| Formula | Case | Functional | Partial charge per Sb atom (Hirshfeld) [e] |
|---|---|---|---|
| gaseous Sb4 | name: tetraantimony | ωB97X-D3(BJ) | 0.00 |